Calculations on ordered Rb₀.₅Li₀.₅Cl in Cmcm with DFT (r2SCAN) yield a shear modulus G of 10.2 GPa and a modulus of elasticity of 26 GPa. Calculations on vanadium manganese silicide (VMnSi₄) in P4/mmm (spin-restricted) with DFT (r2SCAN) yield a shear modulus G of 141 GPa and a modulus of elasticity of 343 GPa. Calculations on rhenium monosilicide in P2₁3 with DFT-PBE yield a shear modulus G of 93 GPa and a modulus of elasticity of 247 GPa. With DFT (r2SCAN), we obtain for intermetallic CaZnPb in P6₃mc a shear modulus G of 34.9 GPa and a modulus of elasticity of 84 GPa. With DFT (r2SCAN), we obtain for europium rhodium arsenide (EuRh₄As₃) in P4/mmm a shear modulus G of 45 GPa and a modulus of elasticity of 119 GPa. Calculations on LiAgB2O4 in P21 with r2SCAN+rVV10 yield a shear modulus G of 20 GPa and a modulus of elasticity of 54 GPa. Calculations on NaAuTe in P63/mmc with r2SCAN+rVV10 yield a shear modulus G of 13 GPa and a modulus of elasticity of 36 GPa. With DFT (r2SCAN), we obtain for intermetallic LaNiIn₄ in Cmcm a shear modulus G of 36 GPa and a modulus of elasticity of 93 GPa. With DFT-PBE, we obtain for α-lithium nitride a shear modulus G of 33 GPa and a modulus of elasticity of 82 GPa. With r2SCAN+rVV10, we obtain for sodium magnesium antimonide (NaMg₄Sb₃) in R3̄m (spin-restricted) a shear modulus G of 22 GPa and a modulus of elasticity of 54 GPa. Calculations on manganese nickel silicide (MnNiSi) in P6̄2m with DFT-PBE yield a shear modulus G of 81 GPa and a modulus of elasticity of 208 GPa. With DFT (r2SCAN), we obtain for lithium silver boride (Li₃AgB₂) in P3m1 a shear modulus G of 25 GPa and a modulus of elasticity of 63 GPa. With r2SCAN+rVV10, we obtain for beryllium carbonate in P3₁21 a shear modulus G of 72 GPa and a modulus of elasticity of 174 GPa. With DFT (r2SCAN), we obtain for C15b GdMgNi₄ a shear modulus G of 61 GPa and a modulus of elasticity of 159 GPa. With DFT (r2SCAN), we obtain for gadolinium molybdenum carbide (GdMo₄C₄) in I4/m a shear modulus G of 97 GPa and a modulus of elasticity of 252 GPa. With DFT (r2SCAN), we obtain for La3B2N4 in Immm a shear modulus G of 78.7 GPa and a modulus of elasticity of 200 GPa.